Calculated properties

Within harmonic transition-state theory on rev-vdW-DF2, the reaction Co(iPr-dad)* → Co(CH3CH(CH3)NCHCNCH(CH3)CH3)* + H* on Co/Si-terminated CoSi2(110) (iPr-dad: 1,4-diisopropyl-1,4-diazabutadiene) (remark: this method missed its lab check on barriers; the barrier may be too low, as DFT didn't follow the whole path; the barrier may be far too high, as the path may not begin at the reactant's lowest pose) is found to have a log₁₀ of the forward rate constant k_f (s⁻¹) at 200 °C of 6.6, a log₁₀ of the forward rate constant k_f (s⁻¹) at 300 °C of 8.0, a log₁₀ of the forward rate constant k_f (s⁻¹) at 400 °C of 8.9 and a log10 of the reverse reaction rate per site in s⁻¹ at unit coverages and 300 °C of 8.1.

An O atom (bonded to 2 Ga and 1 Zn; 3.39 Å from the defect) at an O vacancy (charge +2; the missing O was bonded to 2 Ga and 1 Zn; nearest metals Ga at 2.5 Å, Zn at 2.7 Å, Ga at 2.7 Å, Ga at 2.9 Å and Ga at 3.1 Å) in amorphous oxide with a metal composition of In:Ga:Zn = 1:2:1 was studied in DFT-r2SCAN (remark: not checked against measurements; a learned potential made the glass; without the cell's charged background, about 0.2 eV higher per unit of positive charge; with the core hole its sign may differ), where its initial-state oxygen 1s core-electron binding energy minus its mean value in the film without defects equals 0.33 eV and its initial-state O 1s core-level binding energy shift relative to the same atom in the defect-free structure equals 0.07 eV.

Within RPBE on r2SCAN geometries, vacancy-mediated Rh diffusion in Ru-Al compound RuAl [Pm-3m] (replacing ruthenium, with a ruthenium-site vacancy as its partner) (remark: the same calculation in r2SCAN missed its lab check) is found to have an extrinsic diffusion activation energy (fixed vacancy concentration) of 2.04 eV.

the product complex of the gas-phase ligand exchange Sn(N(CH3)2)4 + Zn(C2H5)2 → Sn(N(CH3)2)3(C2H5) + Zn(N(CH3)2)(C2H5) (singlet) was studied in PW6B95-D3(BJ)//ωB97X-D3(BJ) (remark: not checked against measurements), where its H − H(separated reactants) at 298 K equals -106.0 kJ/mol.

the aqueous oxidation of the Al-P bond of Al(OH)2(H2O)-PH2 (a cluster model of AlP) by Br2 (3 further explicit waters, etchant at 1 mol/L, multistep oxidation) was studied in ωB97M-V/SMD//B3LYP-D4 (remark: this method missed its lab check; the change with temperature is unreliable; rough, as its top isn't a saddle; the metal has fewer neighbors than in many solids, so may react far more easily than its film; the metal may hold too few waters; ωB97M-V's barriers on metals are below measured ones), where its ΔG‡(80 °C, largest rise from reactants or any earlier minimum) equals 16.0 kJ/mol and its log10 of the Eyring rate constant per bond (s⁻¹) at 80 °C and 1 M etchant equals 10.5.

the reaction Ni(CO)4* → Ni(CO)3* + CO* on Al/Ni-terminated NiAl(110) precovered with 4.3 C2H5 per nm² (0.94 nm² cell) was studied in harmonic transition-state theory on rev-vdW-DF2 (remark: this method missed its lab check on clean surfaces' barriers; the layer rearranges into a higher form than its reference, and a lower one may exist; may be too fast, as any rise to the separated fragments isn't counted), where its log₁₀ of the forward rate constant k_f (s⁻¹) at 200 °C equals 10.9, its log₁₀ of the forward rate constant k_f (s⁻¹) at 300 °C equals 11.2 and its log₁₀ of the forward rate constant k_f (s⁻¹) at 400 °C equals 11.4.

Within DFT-r2SCAN, an In atom (bonded to 6 O; 3.46 Å from the defect) at an O vacancy holding two H (charge +2; as one H on metal and a hydroxyl; the missing O was bonded to 2 In and 1 Ga; nearest metals In at 2.0 Å, In at 2.1 Å, Ga at 2.8 Å, Ga at 3.0 Å and Ga at 3.4 Å) in amorphous oxide with a metal composition of In:Ga:Zn = 3:2:1 (remark: not checked against measurements; a learned potential made the glass; without the cell's charged background, about 0.2 eV higher per unit of positive charge; with the core hole its sign may differ) is found to have an initial-state indium 1s core-electron binding energy minus its mean value in the film without defects of -0.40 eV and an initial-state In 1s core-level binding energy shift relative to the same atom in the defect-free structure of 0.00 eV.

Within HSE06-D3(BJ)//r2SCAN+rVV10, the etch step *Al + *OH + HF(g) + HF(g) → *Al-F + HF(g) + H2O(g) (HF turning OH into H2O, with a second HF as the proton's relay) on alpha-Al2O3(1-102) bearing 4.1 terminal OH/nm² and 4.1 bridging OH/nm² (cell area 1.22 nm²) (remark: not checked against measurements) is found to have an E_rxn (non-interacting products minus non-interacting reactants) of -0.52 eV, an adsorbed product complex energy with respect to the isolated reactants of -3.25 eV and a ΔE for desorbing both volatile reaction products of 2.73 eV.

the product complex of the gas-phase ligand exchange Sc(N(CH3)2)3 + Zn(C2H5)2 → Sc(N(CH3)2)2(C2H5) + Zn(N(CH3)2)(C2H5) (spin multiplicity 1) was studied in PBE0-D3(BJ)//ωB97X-D3(BJ) (remark: not checked against measurements), where its H − H(separated reactants) at 298 K equals -120.8 kJ/mol.

Within rev-vdW-DF2, the reaction NiCl2* + H* → NiCl* + HCl* on Ni-terminated δ-Ni2Si(100) (axes b < a < c) precovered with 11.5 H per nm² (supercell area of 1.05 nm²) (remark: this method missed its lab check on clean surfaces' barriers; an adsorbed state may be short-lived; the layer rearranges into a higher form than its reference, and a lower one may exist; the path's real top is probably higher; only an estimate, as no saddle converged) is found to have a reverse activation barrier from the separately adsorbed products of 0.70 eV.

Within PBE0-D3(BJ)//ωB97X-D3(BJ), gas-phase ligand exchange between GeH4 and TiCl4 to form GeH3Cl and TiHCl3 (remark: not checked against measurements) is found to have a heat of reaction ΔH at 298 K of 108.5 kJ/mol.

Within r2SCAN+rVV10, ZB ZnO containing 16.7% calcium (cation basis) (0 GPa, Zn40Ca8O48 quasirandom supercell, single configuration) is found to have a V per cation of 24.88 Å^3.

An O atom (bonded to 3 In and 1 Ga; 2.85 Å from the defect) at an O vacancy holding one H (charge +1; as H on metal; the missing O was bonded to 2 In and 1 Ga; nearest metals Ga at 1.9 Å, In at 2.1 Å, In at 2.2 Å, In at 3.4 Å and In at 3.6 Å) in amorphous oxide of In and Ga in the atomic ratio 2:1 was studied in HSE06 on r2SCAN geometries (remark: such values missed their lab check; a learned potential made the glass), where its ¹⁷O quadrupole coupling constant (C_Q) equals 2.43 MHz.

An ordered monolayer of the carboxylic acid C5H10O2 (R-COOH → RCOO* + H*, R = butyl, H* on a surface anion) on bare AlN(10-10) surface was studied in BEEF-vdW on rev-vdW-DF2 geometries (remark: this kind of calculation missed its lab check), where its optimal packing density among 2.59, 3.24 and 4.32 (lowest energy per molecule) equals 2.59 molecules/nm².

Within HSE06 on r2SCAN geometries, an O atom (bonded to 3 In and 1 Zn; 3.56 Å from the defect) at interstitial H (charge +1; as a hydroxyl; nearest metals Ga at 2.7 Å, In at 2.7 Å, In at 2.8 Å, In at 2.9 Å and In at 3.0 Å) in amorphous oxide with a metal composition of In:Ga:Zn = 4:1:1 (remark: such values missed their lab check; a learned potential made the glass; includes a lasting rearrangement of the glass) is found to have a ¹⁷O quadrupole coupling constant (C_Q) of -2.07 MHz.

Within r2SCAN+rVV10 on r2SCAN geometries, one impact of a neutral 15 eV Ar atom on one-layer-thick 2D WS2 (normal incidence, aimed at a point 0.1 Å from the middle of the widest gap between the top atoms, trajectory passing 1.73 Å and 1.87 Å from two topmost S atoms, slab at 0 K, at peak force on the projectile) (remark: not checked against measurements; one trajectory, not a mean) is found to have a potential energy referenced to the undisturbed surface and a distant projectile of 8.45 eV.

Within CCSD(T)//ωB97X-D3(BJ), the dipolar dissociation (DD) channel e⁻ + HfCl3(O2CH) → [O2CH]⁻ + [HfCl3]⁺ + e⁻ (gas phase) (remark: not checked against measurements) is found to have a 0 K thermochemical threshold energy of 10.01 eV.

An I_i center in titanium silicide TiSi2 [Fddd] (I on the Si site with the host atom pushed off it, p(I2) = 1 bar, assuming no compound formation) was studied in DFT-r2SCAN (remark: not checked against measurements; the small cell strains the interstitial, raising its energy), where its log10 of the equilibrium concentration of dissolved I in atoms per host atom at 100 °C equals -70.9, its log10 of the equilibrium concentration of dissolved I in atoms per host atom at 400 °C equals -41.6 and its log10 of the equilibrium concentration of dissolved I in atoms per host atom at 800 °C equals -28.0.

Within transition-state theory on HSE06-D3(BJ)//r2SCAN+rVV10 with a ωB97M-V cluster correction, the reaction GeCl4(g) + H* → GeCl3* + HCl(g) (exchange with a surface group; the two bonds swap partners) at a surface Ge atom on H-covered Ge(110) (1.36 nm² cell) (remark: not checked against measurements) is found to have a log₁₀ of the rate of crossing the barrier from the gas, per free site, in s⁻¹, at p = 1 Torr and T = 300 °C of -16.9, a log₁₀ of the rate of crossing the barrier from the gas, per free site, in s⁻¹, at p = 1 Torr and T = 400 °C of -13.9, a log₁₀ of the rate of crossing the barrier from the gas, per free site, in s⁻¹, at p = 1 Torr and T = 500 °C of -11.7, a common logarithm of the rate constant in s⁻¹ for the adsorbed reactant to cross the barrier at 300 °C of -9.0, a common logarithm of the rate constant in s⁻¹ for the adsorbed reactant to cross the barrier at 400 °C of -5.6 and a common logarithm of the rate constant in s⁻¹ for the adsorbed reactant to cross the barrier at 500 °C of -3.1.

Within ωB97M-V//r2SCAN+rVV10, the reaction H2O(g) → OH* + H* (dissociative adsorption; OH goes to the Al atom and H to the Sb atom) at two bonded surface atoms (bare Al and bare Sb) on clean (110)-oriented AlSb surface (1.61 nm² supercell) (remark: r2SCAN+rVV10 missed its lab check on barriers) is found to have an activation barrier relative to the adsorbed state of 1.33 eV, a ΔE_TS with reactants at infinite separation as reference of 0.10 eV and a reverse activation energy of 1.04 eV.

Within r2SCAN+rVV10, H-terminated diamond(100)-(2×1), one H per dimer atom, after adsorption of 1.0 HF per nm² (1.01 nm² supercell) (remark: a rebuilt layer, which a real surface needn't reach; from a provisional projection) is found to have a pre-modification mean ICOHP of the C-C back bonds that survive, at surface C that becomes bonded to 1 added F of -10.07 eV and a bond-averaged ICOHP for intact back bonds from surface C with 1 added F to neighboring C, after modification of -10.26 eV.

Within transition-state theory on HSE06-D3(BJ)//r2SCAN+rVV10, the reaction O-AlCl2* + H2O → O-AlCl(OH)* + HCl (co-reactant's ligand exchange; following O-H* + AlCl3 → O-AlCl2* + HCl; the grafted Al is bonded to one O and one OH of the surface) on amorphous HfO2 with 6.7 OH per nm² (1.19 nm² cell) (remark: r2SCAN+rVV10 missed its lab check on barriers; a lower path may exist; one patch of a glass that a learned potential made; the barrier may be largely the molecule's release from another site; the products lie above the transition state) is found to have a base-10 logarithm of the forward reaction rate (s⁻¹ per vacant site) for the gaseous reactant at 1 Torr and 100 °C of -2.4, a base-10 logarithm of the forward reaction rate (s⁻¹ per vacant site) for the gaseous reactant at 1 Torr and 200 °C of -1.4, a base-10 logarithm of the forward reaction rate (s⁻¹ per vacant site) for the gaseous reactant at 1 Torr and 300 °C of -0.8, a base-10 logarithm of the forward reaction rate (s⁻¹ per vacant site) for the gaseous reactant at 1 Torr and 400 °C of -0.3, a lg(k/s⁻¹) for passage over the barrier from the adsorbed state at 100 °C of -1.4 and a lg(k/s⁻¹) for passage over the barrier from the adsorbed state at 200 °C of 1.7.

β-Si3N4(0001) with 6.0 OH and 6.0 NH per nm², after adsorbing 5.3 HCl per nm² (1.50 nm² cell) was studied in RPBE//r2SCAN+rVV10 (remark: a rebuilt layer, which a real surface needn't reach; the starting surface has a lower form), where its modification-induced vacuum level shift, measured against the potential deep inside the slab equals 0.59 eV.

Those unreacted Si-H bonds that were held in place (9 per cell) around the step GeH3* → GeH* + H2(g) (at two bonded surface atoms (Si-GeH3 and Si-H)) on otherwise H-covered Si(110) (1.3 nm² cell) was studied in finite-field PBEsol (remark: not checked against measurements; each bond is taken as a local mode), where its total IR int. of their str. modes (before step, out-of-plane E-field) equals 54 km/mol.